First-principles data

Crystal; Case; Functional; Remark; Reaction energy to the adsorbed products [eV]; ΔE_rxn to the separated products [eV]; Product desorption energy [eV]
a-SiO₂ slab with 4.1 surface OH per nm²; "reaction C6H15OSi* + H* → C6H16OSi at a full inhibitor layer of butyl(dimethylamino)dimethylsilane (bound by SiMe2(nBu)(NMe2) + H* → SiC6H15* + C2H7N; 2.1 per nm²), 1.45 nm² cell"; r²SCAN+rVV10; "this method missed its lab check on layers' densities and losses; one patch of a glass that a learned potential made; the slab has a lower form"; 2.03; 2.97; 0.94